DFT results

Q: What does vdW-DF2 give for LaY3 [P-6m2] (on the lattice of LaSc3)?
A: The density of states within about 0.2 eV of the Fermi level is 1.649 states/eV per atom and the mean Fermi velocity is 2.531 10⁵ m/s.